Simulation summary

[LC-ωPBE-D3(BJ)/SMD//B3LYP-D4] aqueous cleavage of the Ge-Ge bond of Ge(GeH3)(OH)2-GeH3 (a cluster model of germanium) by F⁻ with NH4⁺, 3 extra explicit H2O, [preassociated etchant] = 1 M, associative mechanism (remark: this method missed its lab check; ωB97M-V's barriers for Ge and SiGe are far above those from measured etch rates): Gibbs energy barrier at 25 °C (largest rise from the reactants or any minimum reached first) = 126.8 kJ/mol, log10 of the Eyring rate per bond in s⁻¹ (25 °C, 1 mol/L of preassociated etchant) = -9.4
[RPBE//r²SCAN+rVV10] initially bare α-Al2O3(0001) with 10.2 × 10¹⁴ O atoms/cm² each replaced by 2 F, reaction O(surface) + 2 HF(g) → 2 F(surface) + H2O(g), simulation cell with a 1.37 nm² cross-section parallel to the surface (remark: not checked against measurements; a rebuilt layer, which a real surface needn't reach): mean reaction energy (from zero up to this coverage) = -1.74 eV, mean reaction energy (from 7.3 per nm² up to this coverage) = -1.11 eV
[LDA] polar o-HfO2 with 6.25% of the cations replaced by Ce, (001)-oriented film at -3% epitaxial strain, biaxial, one Hf30Ce2O64 special quasirandom structure, uniform switching in which polar layers become spacers and vice versa (remark: the same calculation in r2SCAN+rVV10 missed its lab check; real films switch at far lower fields): intrinsic coercive field from the path's steepest slope (forward) = 16.3 MV/cm, intrinsic coercive field from the path's steepest slope (backward) = 16.4 MV/cm
[optB88-vdW//rev-vdW-DF2] AlHI2* dissociation to AlHI* + I* on the CoAl(110) surface exposing both Al and Co (remark: this method puts whole depositions too far uphill; an adsorbate has partly split): reaction energy (each species adsorbed separately) = -0.46 eV